## Sn₂GeS₂Se₄, bismuth substitutional on tin in a sheet, Bi doping level: 7.14%
HISS results
theoretical widest gap near the Fermi level: 0.830 eV
net spin moment of the cell: 1 μB
largest spin moment on one atom: 0.161 μB

## NbW4AlN6 (space group P3m1)
DFT-PBEsol results
bulk modulus: 273 GPa

## Co₄IrTa (space group F4̄3m)
DFT-r2SCAN results
lattice constant a: 6.662 Å

## MnTiSrBaSe₆ (space group P3m1)
optB88-vdW results
density of states within about 0.4 eV of the Fermi level: 0.396 states/eV per atom
spin polarisation near the Fermi level: 2.28 %
largest spin moment on one atom: 2.773 μB

## Ti4CrWGa4 (space group P4/m)
AM05 results
remark: doubtful: it includes the strain energy of another functional's geometry
energy of mixing from Ti2CrGa2 and Ti2WGa2 in the P4/mbm structure: -16.84 meV/atom

## Heusler Co₂MnSi, tantalum substitutional on cobalt, 1 in every 16 substituted
DFT-HSE06 results
remark: doubtful: it includes the strain energy of another functional's geometry
substitution energy: 2.56 eV

## ordered Sn₀.₁Ge₀.₉ (space group I4̄m2)
BEEF-vdW results
density of states within about 0.4 eV of the Fermi level: 0.046 states/eV per atom

## NbHfBaNaO₆ (space group F4̄3m), tantalum substitutional on niobium, 1 in every 4 substituted
HSE06@PBE results
theoretical widest gap near the Fermi level: 4.381 eV
theoretical gap between filled and empty levels: 4.381 eV